{"compound": "AlBiTaNbO8", "space_group": "P2", "method": "r²SCAN", "remark": "doubtful: the cell and its end members may not have kept one structure", "excess enthalpy over a mechanical mixture of P2 Bi2TaNbO8 and P2 Al2TaNbO8 [meV atom⁻¹]": 96.23}